First-principles data

Formula  Space group  Case  Method  Remark  Result
Ir3Ni  P4/mmm, No. 123  neutral nickel antisite on the iridium site (Ni_{Ir}) (next to 12 Ir), 32-site supercell  DFT (r2SCAN)  -  average outward displacement of the defect's nearest neighbors -0.018 Å; maximum host-atom displacement 0.025 Å
GeHfTi  P4/nmm, No. 129  zirconium-for-hafnium substitution (Zr_{Hf}), sublattice concentration 1/8  DFT-PBEsol  -  substitution energy -0.21 eV
Ba2Sr6Mg  Immm  -  DFT (r2SCAN)  -  density 2.878 g/cm3; average nearest-neighbor distance ⟨dNN⟩ 3.987 Å; a 5.003 Å; cell length b 13.69 Å; c 13.90 Å; average bond length from Ba to its 14 closest atoms 4.412 Å
C5TaTi4  I4/m, No. 87  -  hybrid DFT (HSE06)  -  calculated band gap 0.00 eV
Cs2F6Pb  P-3m1, No. 164  -  GAM  -  calculated band gap 4.08 eV
MnPt4PdAs  P4/mmm  neutral Pd vacancy, 28-atom cell  DFT (r2SCAN)  -  N(E) within ~0.4 eV of EF 0.364 states/eV per atom; spin polarization around the Fermi energy 21.79 %; total magnetic moment per cell 18.52 μ_B; maximum local spin moment 4.277 μ_B
S7Sn3TeTi  P3m1, No. 156  arsenic-for-sulfur substitution (As_{S}) (site 2 of 7), sublattice concentration 1/21  DFT-PBEsol  -  N(E) within ~0.4 eV of EF 0.349 states/eV per atom
Ca5Ir3O12  P-62m, No. 189  lithium-for-calcium substitution (Li_{Ca}) (6-fold site), sublattice concentration 1/10  DFT (r2SCAN)  -  a 9.353 Å; c 3.185 Å; average of the 6 shortest interatomic distances from the doping site 2.412 Å; lattice volume change on a per-atom basis -0.689 %
LuO4Y(010) slab  Cm, No. 8  5.4 Å thick film  DFT (r2SCAN)  -  surface energy σ 1.59 J/m^2
Hf3Zr2CN4  I4/mmm  (110) surface, 6.8 Å film  DFT (r2SCAN)  -  vacuum work function 2.30 eV
S4SnTa  P21/m, No. 11  two-dimensional (2D) nanosheet, 1-layer-thick film  HSE06+D3(BJ)  doubtful  N(E) within ~0.2 eV of EF 0.169 states/eV per atom
Al2Pd3Zn2  R-3m, No. 166  -  DFT (LDA)  -  N(E) within ~0.2 eV of EF 0.260 states/eV per atom
FeZn2(010) slab  Cmcm, No. 63  13.9 Å thick film  DFT-PBEsol  -  vacuum work function 4.34 eV
HfZrN2  P63/mmc  -  DFT-PBEsol  -  frequency of the lowest Γ-point optical mode (negative values denote imaginary frequencies) 82.89 cm⁻¹
A15 V3Sb  Pm-3n  Si substituting for Sb, 1 in 8  HSEsol  -  N(E) within ~0.4 eV of EF 0.442 states/eV per atom
AsIn4N3  P3m1, No. 156  neutral nitrogen monovacancy (V_{N}) (site 2 of 3), vs. pure elements, 32 atoms/cell  PET-OMAD-S+D3(BJ) (machine-learned potential)  -  defect formation energy 1.50 eV